Calculated properties

Within DFT-LDA, NiSbTe$_{4}$ (P2/m) (+0.8% isotropic strain within the (010) plane) is found to have a N(E) within ~0.2 eV of E$_{F}$ of 0.590 states/eV per atom, an energy difference ΔE with respect to the unstrained lattice of 1.033 meV per atom and a mean in-plane stress σ$_{∥}$ (positive = tensile) of 0.772 GPa.